Computed values

La8PdGa2 (space group C2/m) was studied in r2SCAN meta-GGA, where its mean atoms-in-molecules (AIM) charge on La equals 0.69 e, its mean atoms-in-molecules (AIM) charge on Pd equals -1.97 e and its mean atoms-in-molecules (AIM) charge on Ga equals -1.76 e.
Within r2SCAN+rVV10, Rb4Ga2S5 (space group P-1) is found to have a mean atoms-in-molecules (AIM) charge on Rb of 0.81 e, a mean atoms-in-molecules (AIM) charge on Ga of 1.28 e and a mean atoms-in-molecules (AIM) charge on S of -1.16 e.
Sr2IrGe2 (space group C2/m) was studied in r2SCAN meta-GGA, where its mean atoms-in-molecules (AIM) charge on Sr equals 1.33 e, its mean atoms-in-molecules (AIM) charge on Ir equals -1.35 e and its mean atoms-in-molecules (AIM) charge on Ge equals -0.66 e.
Within r2SCAN meta-GGA, Tm5Zr3Ni16As12 (space group P-62m) is found to have a mean atoms-in-molecules (AIM) charge on Tm of 1.69 e, a mean atoms-in-molecules (AIM) charge on Zr of 1.63 e, a mean atoms-in-molecules (AIM) charge on Ni of -0.17 e and a mean atoms-in-molecules (AIM) charge on As of -0.88 e.
BaAuScTe3 (space group Pnma) was studied in r2SCAN+rVV10, where its mean atoms-in-molecules (AIM) charge on Ba equals 1.39 e, its mean atoms-in-molecules (AIM) charge on Au equals -0.32 e, its mean atoms-in-molecules (AIM) charge on Sc equals 1.70 e and its mean atoms-in-molecules (AIM) charge on Te equals -0.92 e.
Mo3CoPtN (space group P2_13) was studied in r2SCAN meta-GGA, where its mean atoms-in-molecules (AIM) charge on Mo equals 0.92 e, its mean atoms-in-molecules (AIM) charge on Co equals 0.02 e, its mean atoms-in-molecules (AIM) charge on Pt equals -1.26 e and its mean atoms-in-molecules (AIM) charge on N equals -1.51 e.
MnPaO5 (space group C2/c) was studied in r2SCAN meta-GGA, where its mean atoms-in-molecules (AIM) charge on Mn equals 2.08 e, its mean atoms-in-molecules (AIM) charge on Pa equals 3.03 e and its mean atoms-in-molecules (AIM) charge on O equals -1.02 e.
TiMoP2 (space group P-3m1) was studied in r2SCAN meta-GGA, where its mean atoms-in-molecules (AIM) charge on Ti equals 1.42 e, its mean atoms-in-molecules (AIM) charge on Mo equals 0.93 e and its mean atoms-in-molecules (AIM) charge on P equals -1.17 e.